First-principles data

- gas-phase reaction ZnHBr → Zn + HBr: transition-state theory on ωB97M(2)//PBE0-D3(BJ) (remark: not checked against measurements; the program warned about an electronic state) log10 k∞ (s⁻¹) at 200 °C -17.9, log10 k∞ (s⁻¹) at 300 °C -12.3, log10 k∞ (s⁻¹) at 400 °C -8.4
- gas-phase reaction P(NEtMe)3 → P(NHMe)(NEtMe)2 + C2H4: transition-state theory on PBE0-D3(BJ) (remark: not checked against measurements) log10 k∞ (s⁻¹) at 200 °C -17.0, log10 k∞ (s⁻¹) at 300 °C -11.7, log10 k∞ (s⁻¹) at 400 °C -8.0
- the gas-phase reaction Ba(NEt2)2 → BaH(NEt2) + EtN=CHMe: transition-state theory on PBE0-D3(BJ) (remark: not checked against measurements; the saddle lies below the separated products) log10 k∞ (s⁻¹) at 200 °C 1.8, log10 k∞ (s⁻¹) at 300 °C 4.1, log10 k∞ (s⁻¹) at 400 °C 5.5
- gas-phase reaction AlH2(SiMe3) → AlH + SiHMe3: transition-state theory on PBE0-D3(BJ) (remark: not checked against measurements) log10 k∞ (s⁻¹) at 200 °C -4.6, log10 k∞ (s⁻¹) at 300 °C -1.6, log10 k∞ (s⁻¹) at 400 °C 0.5
- gas-phase reaction Se(nPr)2 → SeH(nPr) + propene: transition-state theory on ωB97M-V//PBE0-D3(BJ) (remark: not checked against measurements) log10 k∞ (s⁻¹) at 200 °C -18.2, log10 k∞ (s⁻¹) at 300 °C -12.6, log10 k∞ (s⁻¹) at 400 °C -8.6
- gas-phase reaction Mo(O)Et4 → Mo(O)HEt3 + C2H4: transition-state theory on r2SCAN-D4//ωB97M-V (remark: not checked against measurements) log10 k∞ (s⁻¹) at 200 °C 2.2, log10 k∞ (s⁻¹) at 300 °C 4.0, log10 k∞ (s⁻¹) at 400 °C 5.3
- gas-phase reaction Mo(NtBu)2(NMe2)2 → Mo(NtBu)2H(NMe2) + MeN=CH2: transition-state theory on r2SCAN-D4//PBE0-D3(BJ) (remark: not checked against measurements) log10 k∞ (s⁻¹) at 200 °C -8.1, log10 k∞ (s⁻¹) at 300 °C -4.4, log10 k∞ (s⁻¹) at 400 °C -1.8
- gas-phase reaction La(vinyl)3 → LaH(vinyl)2 + C2H2: transition-state theory on CCSD(T)//PBE0-D3(BJ) (remark: not checked against measurements; the saddle lies below the separated products) log10 k∞ (s⁻¹) at 200 °C -4.0, log10 k∞ (s⁻¹) at 300 °C -0.7, log10 k∞ (s⁻¹) at 400 °C 1.5